DFT results

[PET-MAD-S 1.6 (machine-learned potential)] Ta₃W₁₃ [Amm2, #38], -1% strain applied along the [010] axis: energy relative to the unstrained structure = 1.419 meV per atom, axial stress under uniaxial loading (tensile positive) = -2.859 GPa